Simulation summary

| Formula | Theory | Remark | Segregation energy from its most stable site in bulk Cu (negative if bound) [eV] |
|---|---|---|---|
| Mn diffusion along the Σ13 (431)[-111] symmetric tilt grain boundary in fcc Cu | RPBE | the same calculation in r2SCAN missed its lab check | -0.27 |